Simulation summary

Al substituting for Ir at the Σ3 (112)[1-10] symmetric tilt grain boundary in IrAl with the CsCl structure, substituting on the most compressed Ir site, one antisite atom per 0.88 nm² / DFT-r2SCAN (remark: not checked against measurements) / bulk-to-segregation-site energy difference for the solute, substitutional in bulk IrAl as reference (negative = exothermic segregation) -0.20 eV